Calculated properties

With DFT-PBE, we obtain for NiGd in #63 a ΔE$_f$ of -0.41 eV atom⁻¹. Experimentally, it has a formation enthalpy of -60 kJ/mol, or -0.31 eV/atom (298 K, high temperature calorimetry).

With DFT (r2SCAN), we obtain for ordered Na$_{0.2}$Li$_{0.8}$F in #166 a shear modulus μ of 48 GPa and a Young's modulus of 117 GPa.

Calculations on SnMn$_3$Se$_5$ in #20 with r2SCAN+rVV10 yield a cell volume per atom of 21.9 Å^3/atom.

Calculations on KIOF$_4$ in #8 with G0W0 with spin-orbit coupling yield a calculated band gap of 8.70 eV.

With r2SCAN+rVV10, we obtain for ordered LiI$_{0.75}$Br$_{0.25}$ in #121 a net magnetization of 0.00 μ_B/atom.

Calculations on BeCO$_3$ (beryllium carbonate) in #40 with r2SCAN, harmonic yield a lowest optical phonon frequency ω$_{opt}$(Γ) in r2SCAN (< 0 if imaginary) of 133 cm-1, an ω$_{max}$(Γ) (r2SCAN, no LO-TO splitting) of 1690 cm-1, a r2SCAN minimum phonon frequency ω$_{min}$ over cell-doubling modes (< 0 if imaginary) of 49 cm-1, a r²SCAN minimum phonon frequency (negative if imaginary, otherwise set to 0) of 0 cm-1, a highest phonon frequency calculated with r2SCAN of 1731 cm-1 and a mean vibrational frequency from the r²SCAN functional of 690 cm-1.

With hybrid DFT (HSE06), we obtain for TaAg$_3$Se$_4$ in #121 a calculated minimum direct band gap of 2.30 eV.

With hybrid DFT (HSE06), we obtain for SrTeO$_3$ (strontium tellurite) in #198 a calculated minimum direct band gap of 5.23 eV.

With DFT (r2SCAN), we obtain for GaAl2BC in P63/mmc a theoretical density of 3.95 g/cm³, a signed distance to the hull of all other phases (positive above) of 182 meV per atom and a cohesive energy of 4.74 eV atom⁻¹.

With DFT (r2SCAN), we obtain for Y2MnCo3 in C2/m a cell volume per atom of 16.3 Å^3/atom.

Calculations on Mn$_2$NaAsTe in #11 with r2SCAN+rVV10 yield a cell volume per atom of 23.9 Å^3/atom.

Calculations on NbZrTe$_2$I$_2$ in #44 with r2SCAN+rVV10 yield a net magnetization of 0.00 μ_B/atom.

With DFT-PBE, we obtain for TiGdNaO$_4$ in #129 a ΔE$_f$ of -2.94 eV atom⁻¹.

With r2SCAN+U, we obtain for Li3FeO4 in Cmmm a theoretical density of 3.61 g/cm³ and a total DOS at the Fermi energy of 0.142 per eV per atom.

With r2SCAN+rVV10, we obtain for orthorhombic rubidium molybdate in #62 a ΔE$_f$ of -2.29 eV atom⁻¹. In experiments on Rb2MoO4 (C2/m), the formation enthalpy is -1493.7 kJ/mol.

Calculations on SrKI$_3$ in #63 with DFT (r2SCAN) yield a r2SCAN high-frequency relative permittivity of 3.25.